Crystal; Symmetry; Case; Theory; Remark; Result
cassiterite (SnO2); -; -1.2% (100) biaxial strain; GGA-PBEsol; -; "strain energy per atom 2.976 meV atom⁻¹; average in-plane stress (σ_xx + σ_yy)/2 (tensile > 0) -3.024 GPa"
Ca2CuO3; Immm; +2% biaxial strain in the (100) plane, other dimensions held; CHGNet 0.3.0 (machine-learned potential); -; "strain energy per atom 8.561 meV atom⁻¹; average in-plane stress (σ_xx + σ_yy)/2 (tensile > 0) 5.163 GPa"
tetradymite (Bi2Te2S); -; under uniaxial strain of -2% in the [11-20] direction; rVV10; -; "strain energy per atom 2.302 meV atom⁻¹; tension-positive uniaxial stress -1.131 GPa"
trigonal Se; #152; sheared by +2.25% between the [11-20] and [0001] axes; rev-vdW-DF2; -; "strain energy per atom 1.342 meV atom⁻¹; τ_shear 0.763 GPa"
tetragonal MnCo3Ga4; #123; under uniaxial strain of +3% in the [001] direction; PET-OMat-S (machine-learned potential); doubtful: it relaxed to a cell whose proportions differ from the given one's by over 8%; "strain energy per atom 2.530 meV atom⁻¹; tension-positive uniaxial stress 2.271 GPa"
Ge; P43212; -1.5% biaxial strain in the (001) plane; Tersoff (force field); -; "strain energy per atom 3.305 meV atom⁻¹; average in-plane stress (σ_xx + σ_yy)/2 (tensile > 0) -1.638 GPa"
Ta2Co; I4/mcm; +1% biaxial strain in the (110) plane; PET-OMAD-S (machine-learned potential); -; "strain energy per atom 2.207 meV atom⁻¹; average in-plane stress (σ_xx + σ_yy)/2 (tensile > 0) 2.333 GPa"
rhombohedral ScInS2; #166; -0.5% (0001) biaxial strain; GGA-PBEsol; -; "strain energy per atom 0.450 meV atom⁻¹; average in-plane stress (σ_xx + σ_yy)/2 (tensile > 0) -0.553 GPa"
triclinic GePb2Si2C4Sn; #1; under uniaxial strain of +0.5% in the [001] direction; GGA-PBEsol; -; "strain energy per atom 0.251 meV atom⁻¹; tension-positive uniaxial stress 1.002 GPa"
monoclinic SnMo2S5Se; #8; -1% (001) biaxial strain; rVV10; -; "strain energy per atom 1.245 meV atom⁻¹; average in-plane stress (σ_xx + σ_yy)/2 (tensile > 0) -0.965 GPa"
monoclinic Si4GeSn3; #3; under uniaxial strain of +1.2% in the [001] direction; GFN1-xTB (tight binding); -; "strain energy per atom 0.648 meV atom⁻¹; tension-positive uniaxial stress 0.731 GPa"
orthorhombic NbVO5; #40; +3.6% biaxial (001) strain at constant perpendicular cell length; MACE-MPA-0 (machine-learned potential); -; "strain energy per atom 22.22 meV atom⁻¹; average in-plane stress (σ_xx + σ_yy)/2 (tensile > 0) 4.541 GPa"
triclinic Lu3CuO6; #2; under uniaxial strain of +1% in the [100] direction; r²SCAN+D4; -; "strain energy per atom 0.669 meV atom⁻¹; tension-positive uniaxial stress 1.760 GPa"
tetragonal HfSnO4; #119; -0.8% (110) biaxial strain; r²SCAN; -; "strain energy per atom 1.190 meV atom⁻¹; average in-plane stress (σ_xx + σ_yy)/2 (tensile > 0) -1.558 GPa"
triclinic CdInAlSe3Te; #1; under uniaxial strain of +3.6% in the [100] direction; r²SCAN; -; "strain energy per atom 3.394 meV atom⁻¹; tension-positive uniaxial stress 1.075 GPa"
YVO4; I41/amd; +1.5% uniaxial strain along [001]; PET-OMAD-S (machine-learned potential); -; "strain energy per atom 2.247 meV atom⁻¹; tension-positive uniaxial stress 3.582 GPa"
Mg2Al2S2Se3; P-3m1; -3% uniaxial strain along [1-100]; r²SCAN+D3(BJ); -; "strain energy per atom 5.994 meV atom⁻¹; tension-positive uniaxial stress -2.915 GPa"
monoclinic Ba3SrAg4Se6; #8; -1.5% biaxial (100) strain at constant perpendicular cell length; PET-OMat-S (machine-learned potential); -; "strain energy per atom 4.030 meV atom⁻¹; average in-plane stress (σ_xx + σ_yy)/2 (tensile > 0) -1.576 GPa"
hexagonal WN2; #187; +2.4% biaxial (10-10) strain at constant perpendicular cell length; WC; -; "strain energy per atom 31.97 meV atom⁻¹; average in-plane stress (σ_xx + σ_yy)/2 (tensile > 0) 21.42 GPa"
tetragonal GaAl2PAs2; #119; +1.2% (001) biaxial strain; GFN1-xTB (tight binding); -; "strain energy per atom 1.721 meV atom⁻¹; average in-plane stress (σ_xx + σ_yy)/2 (tensile > 0) 1.032 GPa"
orthorhombic RuAl2; #70; under uniaxial strain of -0.75% in the [010] direction; LDA; -; "strain energy per atom 0.768 meV atom⁻¹; tension-positive uniaxial stress -2.470 GPa"
hexagonal LaInO3; #194; -2.4% (0001) biaxial strain; r²SCAN; -; "strain energy per atom 12.35 meV atom⁻¹; average in-plane stress (σ_xx + σ_yy)/2 (tensile > 0) -5.247 GPa"
coesite (SiO2); C2/c; +1.2% biaxial strain in the (100) plane; PET-OMAD-S (machine-learned potential); -; "strain energy per atom 2.070 meV atom⁻¹; average in-plane stress (σ_xx + σ_yy)/2 (tensile > 0) 2.299 GPa"
tetragonal AlB4N5; #82; +4.5% (001) biaxial strain; r²SCAN; -; "strain energy per atom 52.35 meV atom⁻¹; average in-plane stress (σ_xx + σ_yy)/2 (tensile > 0) 26.55 GPa"
trigonal Ca3S2Te; #164; -0.75% (0001) biaxial strain; r²SCAN; -; "strain energy per atom 1.036 meV atom⁻¹; average in-plane stress (σ_xx + σ_yy)/2 (tensile > 0) -0.777 GPa"
trigonal InGaSTe; #164; -0.5% (0001) biaxial strain; BEEF-vdW; -; "strain energy per atom 0.388 meV atom⁻¹; average in-plane stress (σ_xx + σ_yy)/2 (tensile > 0) -0.336 GPa"
B4 ZnO; -; under uniaxial strain of +2% in the [11-20] direction; GGA-PBEsol; -; "strain energy per atom 1.663 meV atom⁻¹; tension-positive uniaxial stress 2.278 GPa"
rhombohedral Ga5N3As2; #160; -2% (10-10) biaxial strain; GGA-PBEsol; -; "strain energy per atom 8.652 meV atom⁻¹; average in-plane stress (σ_xx + σ_yy)/2 (tensile > 0) -4.740 GPa"
monoclinic In2O3; #12; under uniaxial strain of -3% in the [100] direction; PET-OMAD-S (machine-learned potential); -; "strain energy per atom 3.548 meV atom⁻¹; tension-positive uniaxial stress -3.049 GPa"
HfTiN2O; I4mm; +1.6% biaxial strain in the (110) plane, other dimensions held; BLYP+U; -; "strain energy per atom 9.587 meV atom⁻¹; average in-plane stress (σ_xx + σ_yy)/2 (tensile > 0) 5.641 GPa"
CaN2Cl2; C2/m; +0.8% biaxial strain in the (001) plane; MACE-MPA-0+D3(BJ) (machine-learned potential); -; "strain energy per atom 0.243 meV atom⁻¹; average in-plane stress (σ_xx + σ_yy)/2 (tensile > 0) 0.179 GPa"
monoclinic SnGe5S2Te4; #8; under uniaxial strain of +2% in the [100] direction, other dimensions fixed; PET-MAD-S 1.6 (machine-learned potential); -; "strain energy per atom 2.359 meV atom⁻¹; tension-positive uniaxial stress 1.239 GPa"